Relaxed structures from a DFT study of S at the (10-13)[1-210] symmetric tilt grain boundary in hcp Ru

They can include metastable forms and reference structures, such as a clean host or a free molecule. Learned potentials proposed many of the starting structures, and made any amorphous part.

A slab (Ru132S), relaxed in r2SCAN with the first 18 atoms held:
133
Lattice="8.1123 0 0 4.0562 8.2173 0 0 0 38.53" pbc="T T F"
Ru 3.381 5.483 18.54
Ru 6.085 5.483 18.54
Ru 8.789 5.483 18.54
Ru 2.029 1.065 18.611
Ru 4.733 1.065 18.611
Ru 7.437 1.065 18.611
Ru 2.029 3.547 19.868
Ru 4.733 3.547 19.868
Ru 7.437 3.547 19.868
Ru 4.733 7.319 19.875
Ru 7.437 7.319 19.875
Ru 10.141 7.319 19.875
Ru 2.029 1.07 21.126
Ru 4.733 1.07 21.126
Ru 7.437 1.07 21.126
Ru 3.381 5.483 21.204
Ru 6.085 5.483 21.204
Ru 8.789 5.483 21.204
S 8.786 6.38 5.667
Ru 2.005 0.92 6.493
Ru 4.73 0.91 6.467
Ru 7.455 0.921 6.493
Ru 4.727 4.671 6.691
Ru 7.445 4.654 6.68
Ru 10.122 4.657 6.681
Ru 4.729 7.183 7.543
Ru 7.418 7.172 7.538
Ru 10.151 7.175 7.539
Ru 3.389 2.715 7.715
Ru 6.067 2.715 7.713
Ru 8.786 2.714 7.721
Ru 3.375 5.121 8.779
Ru 6.084 5.121 8.778
Ru 8.785 5.12 8.805
Ru 2.015 0.662 8.992
Ru 4.728 0.663 8.988
Ru 7.443 0.661 8.992
Ru 2.029 3.123 9.997
Ru 4.728 3.118 9.988
Ru 7.428 3.123 9.997
Ru 4.729 6.902 10.196
Ru 7.429 6.901 10.196
Ru 10.14 6.9 10.196
Ru 0.674 1.122 11.213
Ru 3.377 1.121 11.205
Ru 6.083 1.121 11.205
Ru 3.377 4.88 11.401
Ru 6.08 4.88 11.401
Ru 8.785 4.878 11.404
Ru 6.083 7.316 12.405
Ru 8.786 7.32 12.414
Ru 11.488 7.317 12.405
Ru 2.027 2.893 12.632
Ru 4.729 2.892 12.633
Ru 7.431 2.892 12.631
Ru 4.73 5.338 13.646
Ru 7.434 5.338 13.648
Ru 10.138 5.338 13.649
Ru 0.674 0.891 13.837
Ru 3.377 0.892 13.835
Ru 6.082 0.892 13.835
Ru 3.379 3.337 14.868
Ru 6.083 3.337 14.869
Ru 8.787 3.336 14.87
Ru 6.081 7.104 15.046
Ru 8.786 7.104 15.046
Ru 11.491 7.104 15.046
Ru 2.027 1.337 16.026
Ru 4.731 1.339 16.027
Ru 7.435 1.337 16.025
Ru 4.731 5.097 16.299
Ru 7.435 5.095 16.296
Ru 10.139 5.095 16.297
Ru 4.732 7.537 17.251
Ru 7.436 7.535 17.25
Ru 10.141 7.536 17.25
Ru 3.378 3.082 17.549
Ru 6.083 3.082 17.549
Ru 8.786 3.082 17.549
Ru 3.379 3.079 22.199
Ru 6.083 3.079 22.199
Ru 8.787 3.079 22.199
Ru 4.733 7.539 22.492
Ru 7.437 7.539 22.493
Ru 10.141 7.539 22.492
Ru 4.733 5.105 23.445
Ru 7.437 5.105 23.445
Ru 10.141 5.105 23.445
Ru 2.029 1.347 23.71
Ru 4.733 1.347 23.71
Ru 7.437 1.347 23.71
Ru 6.085 7.111 24.688
Ru 8.789 7.111 24.688
Ru 11.493 7.111 24.688
Ru 3.381 3.347 24.869
Ru 6.085 3.347 24.869
Ru 8.789 3.347 24.869
Ru 0.676 0.891 25.908
Ru 3.38 0.891 25.908
Ru 6.084 0.891 25.908
Ru 4.733 5.326 26.107
Ru 7.437 5.326 26.107
Ru 10.141 5.326 26.107
Ru 2.028 2.884 27.115
Ru 4.732 2.884 27.115
Ru 7.437 2.884 27.115
Ru 6.085 7.334 27.326
Ru 8.789 7.334 27.326
Ru 11.494 7.334 27.326
Ru 3.381 4.9 28.336
Ru 6.085 4.9 28.336
Ru 8.789 4.9 28.336
Ru 0.676 1.123 28.539
Ru 3.381 1.123 28.539
Ru 6.085 1.123 28.539
Ru 4.733 6.875 29.542
Ru 7.437 6.875 29.542
Ru 10.141 6.875 29.542
Ru 2.029 3.131 29.727
Ru 4.733 3.13 29.727
Ru 7.437 3.131 29.727
Ru 2.03 0.729 30.811
Ru 4.734 0.729 30.811
Ru 7.438 0.729 30.811
Ru 3.381 5.179 30.996
Ru 6.085 5.179 30.996
Ru 8.789 5.179 30.996
Ru 3.381 2.688 31.823
Ru 6.085 2.688 31.823
Ru 8.789 2.688 31.823
Ru 4.734 7.119 32.035
Ru 7.438 7.119 32.035
Ru 10.143 7.119 32.035

A slab (Ru132S), relaxed in r2SCAN with the first 18 atoms held:
133
Lattice="8.1123 0 0 4.0562 8.2173 0 0 0 38.53" pbc="T T F"
Ru 3.381 5.483 18.54
Ru 6.085 5.483 18.54
Ru 8.789 5.483 18.54
Ru 2.029 1.065 18.611
Ru 4.733 1.065 18.611
Ru 7.437 1.065 18.611
Ru 2.029 3.547 19.868
Ru 4.733 3.547 19.868
Ru 7.437 3.547 19.868
Ru 4.733 7.319 19.875
Ru 7.437 7.319 19.875
Ru 10.141 7.319 19.875
Ru 2.029 1.07 21.126
Ru 4.733 1.07 21.126
Ru 7.437 1.07 21.126
Ru 3.381 5.483 21.204
Ru 6.085 5.483 21.204
Ru 8.789 5.483 21.204
Ru 2.034 0.894 6.494
Ru 4.738 0.894 6.494
Ru 7.442 0.894 6.494
Ru 4.736 4.677 6.703
Ru 7.44 4.677 6.703
Ru 10.144 4.677 6.703
Ru 4.736 7.17 7.529
Ru 7.44 7.17 7.529
Ru 10.144 7.17 7.529
Ru 3.385 2.72 7.716
Ru 6.089 2.72 7.716
Ru 8.793 2.72 7.716
Ru 3.384 5.122 8.795
Ru 6.088 5.122 8.795
Ru 8.792 5.122 8.795
Ru 2.032 0.651 8.986
Ru 4.736 0.651 8.986
Ru 7.44 0.651 8.986
Ru 2.031 3.118 9.995
Ru 4.735 3.118 9.995
Ru 7.439 3.118 9.995
Ru 4.736 6.897 10.191
Ru 7.44 6.897 10.191
Ru 10.144 6.897 10.191
Ru 0.679 1.117 11.207
Ru 3.384 1.117 11.207
Ru 6.088 1.117 11.207
Ru 3.383 4.874 11.407
Ru 6.087 4.873 11.407
Ru 8.791 4.874 11.407
Ru 6.087 7.313 12.406
Ru 8.791 7.313 12.407
Ru 11.495 7.313 12.406
Ru 2.03 2.889 12.632
Ru 4.734 2.889 12.632
Ru 7.438 2.889 12.632
Ru 4.735 5.336 13.649
Ru 7.439 5.336 13.649
Ru 10.143 5.336 13.649
Ru 0.678 0.889 13.834
Ru 3.382 0.889 13.834
Ru 6.087 0.889 13.834
Ru 3.382 3.334 14.869
Ru 6.087 3.334 14.869
Ru 8.791 3.334 14.869
Ru 6.085 7.102 15.047
Ru 8.789 7.102 15.047
Ru 11.494 7.102 15.047
Ru 2.03 1.336 16.025
Ru 4.734 1.336 16.025
Ru 7.438 1.336 16.025
Ru 4.733 5.094 16.297
Ru 7.437 5.094 16.297
Ru 10.141 5.094 16.297
Ru 4.734 7.535 17.25
Ru 7.438 7.535 17.25
Ru 10.142 7.535 17.25
Ru 3.38 3.081 17.549
Ru 6.084 3.081 17.55
Ru 8.788 3.081 17.549
Ru 3.379 3.078 22.199
Ru 6.083 3.08 22.198
Ru 8.788 3.078 22.199
Ru 4.733 7.538 22.493
Ru 7.438 7.538 22.493
Ru 10.142 7.539 22.491
Ru 4.733 5.104 23.444
Ru 7.437 5.104 23.444
Ru 10.141 5.104 23.446
Ru 2.029 1.346 23.707
Ru 4.733 1.345 23.709
Ru 7.437 1.345 23.708
Ru 6.085 7.111 24.69
Ru 8.79 7.107 24.692
Ru 11.493 7.107 24.691
Ru 3.382 3.343 24.871
Ru 6.085 3.345 24.867
Ru 8.789 3.343 24.87
Ru 0.676 0.887 25.904
Ru 3.381 0.887 25.904
Ru 6.085 0.888 25.905
Ru 4.734 5.325 26.109
Ru 7.438 5.325 26.109
Ru 10.142 5.324 26.104
Ru 2.029 2.884 27.117
Ru 4.734 2.89 27.106
Ru 7.438 2.89 27.106
Ru 6.086 7.332 27.327
Ru 8.787 7.327 27.328
Ru 11.497 7.326 27.327
Ru 3.383 4.889 28.343
Ru 8.789 4.888 28.343
Ru 6.086 4.898 28.35
Ru 0.665 1.111 28.521
Ru 3.395 1.111 28.52
Ru 6.086 1.123 28.538
Ru 10.143 6.866 29.548
Ru 4.728 6.872 29.562
Ru 7.444 6.873 29.563
Ru 2.029 3.135 29.735
Ru 4.734 3.127 29.722
Ru 7.437 3.127 29.723
Ru 2.032 0.696 30.707
Ru 4.763 0.723 30.782
Ru 7.411 0.721 30.783
Ru 3.383 5.162 31.012
Ru 6.086 5.186 31.036
Ru 8.79 5.164 31.01
Ru 6.085 2.704 31.817
Ru 3.392 2.669 31.858
Ru 8.78 2.669 31.859
Ru 10.143 7.106 32.037
Ru 4.727 7.117 32.073
Ru 7.446 7.116 32.075
S 2.016 0.882 33.026

A slab (Ru132S), relaxed in r2SCAN with the first 18 atoms held:
133
Lattice="8.1123 0 0 4.0562 8.2173 0 0 0 38.53" pbc="T T F"
Ru 3.381 5.483 18.54
Ru 6.085 5.483 18.54
Ru 8.789 5.483 18.54
Ru 2.029 1.065 18.611
Ru 4.733 1.065 18.611
Ru 7.437 1.065 18.611
Ru 2.029 3.547 19.868
Ru 4.733 3.547 19.868
Ru 7.437 3.547 19.868
Ru 4.733 7.319 19.875
Ru 7.437 7.319 19.875
Ru 10.141 7.319 19.875
Ru 2.029 1.07 21.126
Ru 4.733 1.07 21.126
Ru 7.437 1.07 21.126
Ru 3.381 5.483 21.204
Ru 6.085 5.483 21.204
Ru 8.789 5.483 21.204
Ru 2.04 0.89 6.493
Ru 4.744 0.89 6.493
Ru 7.448 0.89 6.493
Ru 4.741 4.673 6.702
Ru 7.445 4.673 6.702
Ru 10.15 4.673 6.702
Ru 4.742 7.166 7.527
Ru 7.446 7.166 7.527
Ru 10.15 7.166 7.527
Ru 3.391 2.716 7.715
Ru 6.095 2.716 7.715
Ru 8.799 2.716 7.715
Ru 3.389 5.118 8.794
Ru 6.093 5.118 8.794
Ru 8.798 5.118 8.794
Ru 2.037 0.647 8.985
Ru 4.741 0.647 8.985
Ru 7.445 0.647 8.985
Ru 2.036 3.115 9.994
Ru 4.74 3.115 9.994
Ru 7.444 3.115 9.994
Ru 4.74 6.893 10.19
Ru 7.445 6.893 10.19
Ru 10.149 6.893 10.19
Ru 0.684 1.114 11.206
Ru 3.388 1.114 11.206
Ru 6.092 1.114 11.206
Ru 3.387 4.87 11.406
Ru 6.091 4.87 11.406
Ru 8.795 4.87 11.406
Ru 6.091 7.31 12.406
Ru 8.795 7.31 12.406
Ru 11.499 7.31 12.406
Ru 2.034 2.886 12.632
Ru 4.738 2.886 12.632
Ru 7.442 2.886 12.632
Ru 4.738 5.334 13.649
Ru 7.442 5.333 13.649
Ru 10.146 5.334 13.649
Ru 0.682 0.887 13.834
Ru 3.386 0.887 13.834
Ru 6.09 0.887 13.834
Ru 3.385 3.332 14.869
Ru 6.089 3.332 14.869
Ru 8.793 3.332 14.869
Ru 6.088 7.1 15.046
Ru 8.792 7.1 15.046
Ru 11.496 7.1 15.046
Ru 2.032 1.334 16.024
Ru 4.736 1.335 16.025
Ru 7.44 1.334 16.024
Ru 4.735 5.093 16.297
Ru 7.439 5.093 16.297
Ru 10.143 5.093 16.297
Ru 4.735 7.534 17.251
Ru 7.439 7.534 17.25
Ru 10.143 7.534 17.25
Ru 3.381 3.08 17.549
Ru 6.086 3.08 17.549
Ru 8.79 3.08 17.55
Ru 3.38 3.078 22.198
Ru 6.084 3.078 22.198
Ru 8.788 3.077 22.199
Ru 4.734 7.537 22.491
Ru 7.438 7.537 22.492
Ru 10.142 7.537 22.492
Ru 4.733 5.101 23.446
Ru 7.438 5.101 23.445
Ru 10.141 5.1 23.445
Ru 2.029 1.342 23.71
Ru 4.734 1.343 23.713
Ru 7.439 1.343 23.71
Ru 6.086 7.104 24.686
Ru 8.79 7.108 24.687
Ru 11.494 7.104 24.686
Ru 3.382 3.34 24.87
Ru 6.088 3.34 24.87
Ru 8.791 3.34 24.869
Ru 0.678 0.884 25.905
Ru 3.384 0.883 25.91
Ru 6.084 0.883 25.91
Ru 4.735 5.321 26.104
Ru 7.44 5.323 26.102
Ru 10.142 5.324 26.102
Ru 2.033 2.878 27.121
Ru 4.734 2.873 27.112
Ru 7.435 2.878 27.121
Ru 6.086 7.327 27.323
Ru 8.792 7.319 27.339
Ru 11.496 7.328 27.323
Ru 3.379 4.888 28.338
Ru 6.091 4.888 28.337
Ru 8.792 4.884 28.317
Ru 0.679 1.115 28.531
Ru 3.383 1.107 28.546
Ru 6.087 1.107 28.545
Ru 4.736 6.879 29.537
Ru 7.435 6.865 29.543
Ru 10.148 6.864 29.544
Ru 2.026 3.127 29.74
Ru 4.736 3.119 29.722
Ru 7.445 3.128 29.74
Ru 2.014 0.733 30.794
Ru 4.736 0.732 30.804
Ru 7.46 0.734 30.795
Ru 3.419 5.149 30.974
Ru 6.051 5.149 30.974
Ru 8.791 5.164 31.032
Ru 3.389 2.674 31.831
Ru 6.082 2.671 31.831
Ru 8.792 2.666 31.855
Ru 4.736 7.103 32.025
Ru 7.431 7.119 32.06
Ru 10.155 7.118 32.061
S 8.79 5.678 33.291

A slab (Ru131S), relaxed in r2SCAN with the first 18 atoms held:
132
Lattice="8.1123 0 0 4.0562 8.2173 0 0 0 38.53" pbc="T T F"
Ru 3.381 5.483 18.54
Ru 6.085 5.483 18.54
Ru 8.789 5.483 18.54
Ru 2.029 1.065 18.611
Ru 4.733 1.065 18.611
Ru 7.437 1.065 18.611
Ru 2.029 3.547 19.868
Ru 4.733 3.547 19.868
Ru 7.437 3.547 19.868
Ru 4.733 7.319 19.875
Ru 7.437 7.319 19.875
Ru 10.141 7.319 19.875
Ru 2.029 1.07 21.126
Ru 4.733 1.07 21.126
Ru 7.437 1.07 21.126
Ru 3.381 5.483 21.204
Ru 6.085 5.483 21.204
Ru 8.789 5.483 21.204
Ru 2.029 0.896 6.493
Ru 4.733 0.896 6.493
Ru 7.437 0.896 6.493
Ru 4.731 4.679 6.702
Ru 7.435 4.679 6.702
Ru 10.139 4.679 6.702
Ru 4.731 7.173 7.527
Ru 7.436 7.173 7.527
Ru 10.14 7.173 7.527
Ru 3.381 2.722 7.715
Ru 6.085 2.722 7.715
Ru 8.789 2.722 7.715
Ru 3.379 5.125 8.794
Ru 6.084 5.125 8.794
Ru 8.788 5.125 8.794
Ru 2.027 0.653 8.985
Ru 4.731 0.653 8.985
Ru 7.435 0.653 8.985
Ru 2.027 3.12 9.993
Ru 4.731 3.12 9.993
Ru 7.435 3.12 9.994
Ru 4.731 6.899 10.19
Ru 7.436 6.899 10.19
Ru 10.14 6.899 10.19
Ru 0.676 1.119 11.206
Ru 3.38 1.119 11.206
Ru 6.084 1.119 11.206
Ru 3.379 4.875 11.406
Ru 6.083 4.875 11.406
Ru 8.787 4.875 11.406
Ru 6.084 7.315 12.406
Ru 8.788 7.315 12.406
Ru 11.492 7.315 12.406
Ru 2.027 2.891 12.631
Ru 4.731 2.891 12.631
Ru 7.435 2.891 12.631
Ru 4.732 5.338 13.649
Ru 7.436 5.337 13.649
Ru 10.14 5.338 13.649
Ru 0.676 0.891 13.834
Ru 3.38 0.891 13.834
Ru 6.084 0.891 13.834
Ru 3.38 3.335 14.868
Ru 6.084 3.335 14.868
Ru 8.788 3.335 14.868
Ru 6.083 7.104 15.046
Ru 8.787 7.104 15.046
Ru 11.491 7.104 15.046
Ru 2.028 1.337 16.025
Ru 4.732 1.337 16.024
Ru 7.436 1.337 16.025
Ru 4.732 5.095 16.297
Ru 7.436 5.095 16.297
Ru 10.14 5.095 16.296
Ru 4.733 7.535 17.25
Ru 7.437 7.536 17.25
Ru 10.141 7.535 17.25
Ru 3.379 3.08 17.549
Ru 6.083 3.081 17.548
Ru 8.788 3.081 17.548
Ru 3.38 3.082 22.194
Ru 6.084 3.08 22.198
Ru 8.787 3.08 22.198
Ru 4.733 7.539 22.491
Ru 7.438 7.539 22.491
Ru 10.142 7.539 22.492
Ru 4.732 5.105 23.444
Ru 7.437 5.104 23.447
Ru 10.142 5.105 23.444
Ru 2.028 1.348 23.709
Ru 4.734 1.348 23.709
Ru 7.438 1.348 23.711
Ru 6.086 7.111 24.684
Ru 8.789 7.11 24.685
Ru 11.493 7.11 24.69
Ru 3.382 3.342 24.874
Ru 6.087 3.345 24.87
Ru 8.789 3.345 24.87
Ru 0.675 0.885 25.911
Ru 3.381 0.895 25.903
Ru 6.087 0.885 25.911
Ru 4.737 5.327 26.102
Ru 7.438 5.326 26.109
Ru 10.139 5.326 26.103
Ru 2.029 2.885 27.117
Ru 4.733 2.885 27.118
Ru 7.438 2.882 27.12
Ru 6.083 7.334 27.314
Ru 8.794 7.334 27.316
Ru 11.495 7.33 27.328
Ru 3.382 4.889 28.335
Ru 6.087 4.902 28.338
Ru 8.79 4.902 28.34
Ru 0.683 1.118 28.538
Ru 3.382 1.119 28.537
Ru 6.081 1.118 28.538
Ru 4.738 6.881 29.529
Ru 7.438 6.893 29.533
Ru 10.139 6.882 29.529
Ru 2.02 3.127 29.736
Ru 4.747 3.13 29.738
Ru 7.438 3.131 29.745
Ru 2.052 0.745 30.796
Ru 4.711 0.742 30.799
Ru 7.439 0.734 30.804
Ru 6.052 5.11 30.956
Ru 8.824 5.113 30.959
Ru 3.382 5.177 30.986
Ru 3.382 2.708 31.826
Ru 6.088 2.663 31.847
Ru 8.789 2.667 31.846
S 7.462 6.938 31.908
Ru 4.648 7.121 32.042
Ru 10.234 7.118 32.043

A slab (Ru131S), relaxed in r2SCAN with the first 18 atoms held:
132
Lattice="8.1123 0 0 4.0562 8.2173 0 0 0 38.53" pbc="T T F"
Ru 3.381 5.483 18.54
Ru 6.085 5.483 18.54
Ru 8.789 5.483 18.54
Ru 2.029 1.065 18.611
Ru 4.733 1.065 18.611
Ru 7.437 1.065 18.611
Ru 2.029 3.547 19.868
Ru 4.733 3.547 19.868
Ru 7.437 3.547 19.868
Ru 4.733 7.319 19.875
Ru 7.437 7.319 19.875
Ru 10.141 7.319 19.875
Ru 2.029 1.07 21.126
Ru 4.733 1.07 21.126
Ru 7.437 1.07 21.126
Ru 3.381 5.483 21.204
Ru 6.085 5.483 21.204
Ru 8.789 5.483 21.204
S 7.438 7.685 5.235
Ru 2.023 0.908 6.468
Ru 4.746 0.906 6.467
Ru 7.44 0.891 6.503
Ru 4.73 4.671 6.693
Ru 7.439 4.667 6.67
Ru 10.148 4.674 6.693
Ru 7.438 7.166 7.491
Ru 4.699 7.153 7.552
Ru 10.179 7.153 7.552
Ru 3.384 2.736 7.723
Ru 6.107 2.737 7.732
Ru 8.773 2.736 7.732
Ru 3.383 5.123 8.799
Ru 6.092 5.132 8.781
Ru 8.786 5.131 8.781
Ru 2.026 0.652 8.985
Ru 4.739 0.651 8.984
Ru 7.439 0.668 8.99
Ru 2.03 3.113 9.987
Ru 4.734 3.113 9.987
Ru 7.439 3.121 10.001
Ru 4.739 6.896 10.189
Ru 7.439 6.891 10.208
Ru 10.138 6.896 10.188
Ru 0.678 1.121 11.209
Ru 3.383 1.111 11.194
Ru 6.087 1.121 11.209
Ru 3.382 4.872 11.409
Ru 6.083 4.877 11.4
Ru 8.793 4.877 11.401
Ru 6.087 7.318 12.41
Ru 8.79 7.319 12.411
Ru 11.495 7.316 12.408
Ru 2.032 2.89 12.63
Ru 4.731 2.89 12.63
Ru 7.438 2.891 12.634
Ru 4.735 5.336 13.648
Ru 7.438 5.336 13.648
Ru 10.142 5.336 13.648
Ru 0.678 0.888 13.835
Ru 3.382 0.893 13.835
Ru 6.086 0.888 13.835
Ru 3.382 3.334 14.866
Ru 6.087 3.334 14.869
Ru 8.789 3.334 14.87
Ru 6.086 7.102 15.047
Ru 8.789 7.102 15.047
Ru 11.493 7.102 15.045
Ru 2.03 1.337 16.026
Ru 4.734 1.337 16.025
Ru 7.438 1.337 16.026
Ru 4.733 5.094 16.297
Ru 7.437 5.095 16.297
Ru 10.141 5.094 16.297
Ru 4.733 7.535 17.249
Ru 10.142 7.535 17.249
Ru 7.438 7.535 17.251
Ru 6.084 3.081 17.547
Ru 8.789 3.081 17.547
Ru 3.38 3.082 17.552
Ru 3.38 3.082 22.194
Ru 6.084 3.078 22.199
Ru 8.788 3.078 22.199
Ru 4.734 7.539 22.492
Ru 7.437 7.537 22.493
Ru 10.141 7.539 22.492
Ru 4.733 5.104 23.442
Ru 7.437 5.103 23.444
Ru 10.142 5.104 23.442
Ru 7.438 1.346 23.713
Ru 2.03 1.35 23.707
Ru 4.733 1.35 23.708
Ru 6.087 7.111 24.687
Ru 8.788 7.111 24.687
Ru 11.494 7.11 24.687
Ru 3.382 3.341 24.877
Ru 6.087 3.344 24.866
Ru 8.79 3.344 24.866
Ru 0.679 0.877 25.915
Ru 3.382 0.895 25.905
Ru 6.084 0.877 25.915
Ru 4.737 5.329 26.1
Ru 7.438 5.322 26.106
Ru 10.14 5.328 26.1
Ru 2.029 2.888 27.116
Ru 4.735 2.888 27.116
Ru 7.439 2.879 27.109
Ru 6.098 7.332 27.333
Ru 8.779 7.333 27.333
Ru 11.495 7.324 27.323
Ru 3.383 4.893 28.327
Ru 6.092 4.896 28.334
Ru 8.785 4.896 28.335
Ru 0.682 1.118 28.531
Ru 3.382 1.111 28.542
Ru 6.083 1.118 28.531
Ru 4.746 6.872 29.519
Ru 10.131 6.872 29.52
Ru 7.438 6.915 29.635
Ru 2.013 3.136 29.733
Ru 4.751 3.136 29.734
Ru 7.438 3.122 29.738
Ru 2.056 0.728 30.757
Ru 4.713 0.727 30.758
Ru 7.441 0.742 30.791
Ru 6.066 5.127 30.93
Ru 8.811 5.127 30.928
Ru 3.382 5.166 30.968
Ru 3.381 2.665 31.809
Ru 6.09 2.667 31.843
Ru 8.787 2.666 31.842
Ru 4.669 7.119 31.996
Ru 10.21 7.122 31.997
